DFT results

Q: What does DFT-r2SCAN give for Mo2Cr4Zn3C3 (C2/c, #15)?
A: The volume is 11.8 Å³/atom.